Fe5Co3Pt2 in P4/mmm / DFT-LDA / ΔH_f: 0.0 eV/atom